| Formula | Space group | Method | Remark | Bulk over shear modulus | Longitudinal sound speed [km/s] | Transverse sound speed [km/s] | Mean sound speed [km/s] | Debye temperature [K] | Minimum lattice thermal conductivity [W/(m K)] |
|---|---|---|---|---|---|---|---|---|---|
| BaMg4Pd | #51 | r2SCAN | metallic, and in good metals electrons carry most of the heat | 1.94 | 3.90 | 2.15 | 2.40 | 239 | 0.51 |